## substrate-free HfO<sub>2</sub> film 8 cation layers thick, cut parallel to the (100) plane of the tetragonal P42/nmc crystal, surface cell repeated 2 by 1, nothing adsorbed, indexed using cell edges of 3.6, 3.6 and 5.2 Å
r²SCAN+rVV10 results
remark: not checked against measurements
polymorph energy of the bulk from which the slab was cut, measured from the monoclinic (P21/c) bulk: 127.8 meV per cation

## unsupported 5-cation-layer ZrO<sub>2</sub> (111) slab cleaved from the centrosymmetric orthorhombic Pbcn phase, indexing cell 5.0 Å × 5.6 Å × 5.2 Å, H<sub>2</sub>O uptake of 2 per 48 Å² per side
PBEsol on r²SCAN+rVV10 geometries results
remark: not checked against measurements
polymorph energy of the bulk from which the slab was cut, measured from the monoclinic (P21/c) bulk: 159.5 meV per cation